First-principles data

Formula & System & Method & Remark & O K-edge absorption threshold (taken at a cross-section of 0.25 Mb) [eV] & O K-edge absorption centroid position in the 528–548 eV window [eV] & O K-edge XAS peak position (1st of 5 peaks) [eV] & O K-edge absorption peak energy (2nd of 5 peaks) [eV] & O K-edge XANES peak position (peak 3 of 5) [eV] & E_peak (O K-edge XAS, peak 4 of 5) [eV] \\
\hline
low-density a-InGaZnO4 model with ρ = 4.75 g·cm⁻³ & O atom (neighbours Zn at 1.95 Å (which has 4 O), Zn at 2.00 Å (4 O), Zn at 2.05 Å (4 O), In at 2.06 Å (6 O)), defect-free, quenched sample 3, 1 eV broadening, energy scale calibrated to ZnO's measured peak & LAK with a full core hole on r²SCAN geometries & such values missed their lab check; a learned potential made the glass & 531.78 & 538.76 & 533.8 & 537.3 & 540.1 & 543.1 \\